First-principles data

low-density a-InGaZnO$_4$ model with ρ = 5.53 g·cm⁻³, Zn atom (neighbours O at 1.92, 1.93, 1.99 and 2.01 Å; nearest metal Zn at 3.00 Å; 4.71 Å from the defect) at an O vacancy holding one H (charge 0; as H on metal; the missing O was bonded to 3 In and 1 Ga; nearest metals Ga at 1.9 Å, In at 2.3 Å, In at 2.5 Å, In at 2.8 Å and In at 2.9 Å) by HSE06 on r2SCAN geometries (remark: a learned potential made the glass; this form is never the stable one in HSE06) → spin-up minus spin-down s-electron count in the atomic PAW sphere -0.001 electrons, p component of the local spin magnetization in the PAW sphere -0.001 electrons, net spin of d character in the atom's projector augmented-wave sphere 0.001 electrons